When CaAuSb (P6₃mc) is calculated with DFT (PBEsol) (remark: without LO-TO splitting), the highest Γ-point phonon frequency is 218 cm^-1.
When a 2D sheet of BiSb₃Se₄Te₂ (Cm) (1 layer) is calculated with r2SCAN+D3(BJ), the average nearest-neighbour interatomic distance is 2.813 Å, the z_max − z_min of the atomic positions is 7.256 Å, the length of lattice vector a is 4.114 Å and the b-axis lattice constant is 7.171 Å.